First-principles data

HfZnN₂ (No. 33)
functional: hybrid DFT (HSE06)
calculated minimum direct energy gap: 4.26 eV
calculated band-gap energy (incl. SOC): 3.64 eV
D_calc: 8.37 g cm⁻³
energy above the convex hull of competing phases: 64 meV per atom

SnNiLa₂O₆ (No. 14)
functional: DFT (r2SCAN)
calculated minimum direct energy gap: 2.86 eV